Simulation summary

| formula | symmetry | system | theory | calculated min. direct gap [eV] |
|---|---|---|---|---|
| KLaSn2O6 | I-42m | -0.75% biaxial strain in the (001) plane | PBEsol | 1.796 |
| ordered Si$_{0.5}$Ge$_{0.5}$ | Cm | under an applied pressure of 1 GPa | GFN1-xTB (tight binding) | 0.650 |